HSE06 gives the (100) surface of CaPtGeSi2 (space group I4mm) (10.7 Å film) (remark: doubtful: it includes the strain energy of another functional's geometry) a surface energy of 0.92 J/m2. HISS gives MgTaRh$_{2}$(100) (space group I4/mmm, #139) (8.4 Å slab) (remark: doubtful: it includes the strain energy of another functional's geometry) a surface energy of 2.28 J/m2. HISS gives SiC(010) (space group Amm2, #38) (12.6 Å slab) (remark: doubtful: it includes the strain energy of another functional's geometry) a surface energy of 2.88 J/m2. Experimentally, SiC (phase not stated) has a mean surface energy of 2.8 J/m² (ceramic). PBEsol gives CeSF(001) (space group P4/nmm, #129) (13.8 Å slab) a surface energy of 0.59 J/m2. GAM predicts that AgInSn(110) (space group F-43m, #216) (4.7 Å slab) (remark: doubtful: it includes the strain energy of another functional's geometry) has a surface energy of 0.26 J/m2. PBEsol predicts that RbCl$_{3}$(100) (space group P-1, #2) (22.0 Å slab) (remark: doubtful: the cell may not be fully relaxed) has a surface energy of 0.07 J/m2. r²SCAN+SOC gives Ta$_{4}$AlSi(100) (space group I422, #97) (12.4 Å slab) a surface energy of 3.14 J/m2. HSE06 gives Ca$_{3}$Ag$_{2}$(100) (space group P4/mbm, #127) (4.0 Å slab) (remark: doubtful: it includes the strain energy of another functional's geometry) a surface energy of 0.67 J/m2. r2SCAN predicts that Y$_{3}$Pd$_{2}$Al(110) (space group P4/mmm, #123) (9.8 Å slab) has a surface energy of 1.12 J/m2. PBEsol predicts that AgZnGaS$_{3}$(010) (space group Cm, #8) (9.5 Å slab) has a surface energy of 0.40 J/m2. MACE-MPA-0 (machine-learned potential) predicts that the (110) surface of MnFePtNi3 (space group P4mm) (5.6 Å film) has a surface energy of 2.03 J/m2. SevenNet-l3i5 (machine-learned potential) predicts that the (001) surface of Ag4SiO4 (space group P42/n) (4.6 Å film) has a surface energy of 0.53 J/m2. r²SCAN+rVV10 gives WRu$_{5}$(10-10) (space group P-62m, #189) (12.2 Å slab) a surface energy of 3.83 J/m2. PBEsol predicts that Ti$_{5}$Ni$_{7}$(10-10) (space group P-3m1, #164) (12.4 Å slab) has a surface energy of 2.38 J/m2. HSE06 predicts that the (100) surface of Mn3Zn2Ga2 (space group C2/m) (9.0 Å film) (remark: doubtful: it includes the strain energy of another functional's geometry) has a surface energy of 1.17 J/m2. r2SCAN gives HfZrCS(11-20) (space group R3m, #160) (5.0 Å slab) a surface energy of 2.37 J/m2. PBEsol predicts that BeCN$_{2}$(100) (space group I-4m2, #119) (14.8 Å slab) has a surface energy of 0.49 J/m2. EAM (force field) predicts that the (11-20) facet of Ti2PtAgAl2 (space group P-6m2, hexagonal) (4.4 Å thick layer) has a surface energy of 1.12 J/m2. HSE06 gives the (11-20) surface of MgSc2Pd4Sn (space group R-3m) (9.1 Å film) (remark: doubtful: it includes the strain energy of another functional's geometry) a surface energy of 1.22 J/m2. MACE-MPA-0 (machine-learned potential) predicts that NaRhS$_{2}$(11-20) (space group P-3m1, #164) (9.0 Å slab) has a surface energy of 0.81 J/m2. r2SCAN predicts that V$_{3}$Cu$_{2}$(001) (space group I4/mmm, #139) (6.9 Å slab) has a surface energy of 2.35 J/m2. PBEsol predicts that WMo$_{3}$C$_{4}$(100) (space group Pmn2$_{1}$, #31) (7.2 Å slab) has a surface energy of 3.84 J/m2. r²SCAN+D4 predicts that the (001) surface of Ca2MgO3 (space group Immm) (14.6 Å film) has a surface energy of 1.70 J/m2. r²SCAN+rVV10 gives Y$_{5}$Ru$_{4}$Ni(110) (space group P4/mmm, #123) (9.5 Å slab) a surface energy of 1.88 J/m2. r2SCAN gives the (110) surface of RhPtNiGa (space group F-43m) (6.3 Å film) (remark: doubtful: it includes the strain energy of another functional's geometry) a surface energy of 1.62 J/m2. r2SCAN gives the (100) surface of PdAu3In2 (space group C2/m) (17.8 Å film) (remark: doubtful: it includes the strain energy of another functional's geometry) a surface energy of 0.94 J/m2. LDA gives the (0001) surface of hcp Co (space group P63/mmc) (17.9 Å film) a surface energy of 2.78 J/m2. In the lab, Co (β (HCP), P63/mmc) shows a mean surface energy of 2.1 J/m². r2SCAN gives Zr$_{6}$PdSe$_{2}$(10-10) (space group P-62m, #189) (6.4 Å slab) a surface energy of 1.33 J/m2. BLYP predicts that Mg$_{2}$RuH$_{6}$(111) (space group Fm-3m, #225) (7.6 Å slab) (remark: doubtful: it includes the strain energy of another functional's geometry) has a surface energy of 0.25 J/m2. PBEsol gives ScIn$_{2}$N$_{3}$(10-10) (space group P-3m1, #164) (8.5 Å slab) a surface energy of 2.60 J/m2. vdW-DF3-opt1 predicts that SrAl$_{2}$Ge$_{2}$O$_{8}$(10-11) (space group P-3, #147) (11.9 Å slab) (remark: doubtful: it includes the strain energy of another functional's geometry) has a surface energy of 1.18 J/m2. r2SCAN predicts that Sb$_{3}$Te$_{2}$(10-11) (space group R-3m, #166) (10.9 Å slab) has a surface energy of 0.26 J/m2.